First-principles data

Bi2Ca, thin film exposing the (001) face, thickness of about 9 Å, with substitution of the outermost Ca by La by vdW-DF-cx → work function 3.6 eV
Cu3Al (Pmmn) by PBEsol+D3(BJ) → density of states within about 0.2 eV of the Fermi level 0.311 states/eV per atom
Al3N2P (Cmc2_1), (110) surface plane, film 15.1 angstroms in thickness by DFT-PBE → electron affinity 3.3 eV
Ga3Zr (C2/m), neutral interstitial H, 32-atom host supercell, Zr-rich regime by DFT-r2SCAN (remark: doubtful: it includes the strain energy of another functional's geometry) → formation energy 0.6 eV
Sn2GeS2Se4 (Cm) by r2SCAN+D3(BJ) (remark: doubtful) → hole mass (harmonic mean over directions) 1.802 m_e
HISe2Y2 (Pmm2) by DFT-PBEsol → theoretical gap between filled and empty levels 0.144 eV
AlAs3Ga3N (Pm) by DFT-PBE → theoretical band gap 0.0 eV
CGe2Si2Sn (Imm2), (010) surface plane, film 3.8 angstroms in thickness by vdW-DF-cx → work function 4.5 eV
Ga2AlN3 (P63mc), neutral Ga vacancy (site 2 of 2), 36-atom cell, from the pure elements by SevenNet-l3i5 (machine-learned potential) → formation energy 7.1 eV
MgO (Fm-3m), (110) surface, 8.9 Å film by DFT-PBEsol → surface energy 2.3 J/m² [experimental value: MgO (Fm-3m): mean surface energy = 1 J/m² (298 K, in vacuum or inert gas)]
GeN2OSi (P2_1), (001) surface plane, film 19.2 angstroms in thickness by DFT-HSE06 → electron affinity 3.1 eV
ordered Na0.5Li0.5NbO3 (R3), neutral missing O atom (4-fold site), 40-site supercell by DFT-PBEsol → mean outward shift of the defect site's first shell of neighbours 0.033 Å, largest shift of a host atom 0.146 Å
EuZn3 (Fm-3m), (110) surface plane, film 7.0 angstroms in thickness by PW91 → net magnetic moment 1.8 μB per atom
ordered In0.25Al0.75N (P3m1), (11-20) surface plane, film 4.8 angstroms in thickness by DFT-PBE → ionization potential 5.3 eV
ordered Mg0.4Zn0.6O (R3m), neutral missing Mg atom (site 1 of 2), 30-site supercell by PBE+D3 → net spin moment of the cell 1.914 μB, largest spin moment on one atom 0.431 μB
ordered Hf0.5Zr0.5GeO4 (I-4) by DFT-PBE → theoretical band gap 3.9 eV
monoclinic HfO2 (P21/c), Si substituting for Hf, 1 in 8 by DFT-PBEsol → lattice constant a 5.053 Å, lattice constant b 5.030 Å, lattice constant c 5.301 Å, mean distance from the doped site to its 7 nearest neighbours 2.027 Å, change in volume per atom -2.682 %
ordered Mg0.25Cd0.25Zn0.5Se0.5S0.5 (Cm) by DFT-PBE → hole mass (harmonic mean over directions) 0.375 m_e
CoGe2Ni (Pmn2_1), (010) surface plane, film 16.0 angstroms in thickness by DFT (LDA) (remark: doubtful: it includes the strain energy of another functional's geometry) → surface energy 2.6 J/m²
thortveitite-type scandium disilicate, In at the Sc position, substituted fraction x = 1/6 by DFT-PBEsol (remark: doubtful: it includes the strain energy of another functional's geometry) → substitution energy 5.3 eV
CsHClF (Ima2), O substituting for Cl, 1 in 8 by r2SCAN+D4 → net spin moment of the cell 1 μB, largest spin moment on one atom 0.319 μB
PtNiSi2 (Pmn21), (100) surface, 7.0 Å film by DFT-PBEsol (remark: doubtful: it includes the strain energy of another functional's geometry) → surface energy 2.0 J/m²
Ag2PdSn (Pmmn), (100) surface plane, film 4.6 angstroms in thickness by DFT (LDA) → work function 4.7 eV
CoMn2Ni (P4/mmm) by PET-OMat-S (machine-learned potential) → bulk modulus 168 GPa
spinel zinc indate by DFT-PBEsol → lattice constant a 8.917 Å
Al2Ga2GeO8 (C2/m), (001) surface plane, film 22.9 angstroms in thickness by DFT-PBEsol → mean distance to the nearest neighbour 1.833 Å, distance between the film's outermost nuclei 22.26 Å, shortest distance between two atoms 1.742 Å
ordered In0.5Al1.5O3 (R3), Hg at the Al position (site 2 of 3), substituted fraction x = 1/12 by DFT (LDA) → theoretical widest gap near the Fermi level 2.362 eV, theoretical gap between filled and empty levels 0.000 eV
scheelite-type bismuth arsenate, neutral interstitial Cu, 24-atom host supercell, chemical potentials taken from the elemental phases by SCAN (remark: doubtful: it includes the strain energy of another functional's geometry) → formation energy 3.7 eV
Ge3Si2Sn (Cm), Sb at the Ge position (next to 2 Si and 2 Sn), +2.4% (001) epitaxial strain, dopant fraction 1/15 by PET-OMat-S (machine-learned potential) → substitution energy 0.4 eV
pyrite-type palladium diselenide, (010) surface plane, film 9.4 angstroms in thickness by DFT-PBEsol → surface energy 0.4 J/m²
In3Sn (I4/mmm) by DFT-PBEsol (remark: doubtful: the cell and its end members may not have kept one structure) → energy of mixing from In and Sn in the I4/mmm structure 6.051 meV/atom
rock-salt aluminum arsenide (Fm-3m), (001) surface plane, film 7.9 angstroms in thickness by DFT-PBEsol → mean distance to the nearest neighbour 2.577 Å, distance between the film's outermost nuclei 5.446 Å, shortest distance between two atoms 2.521 Å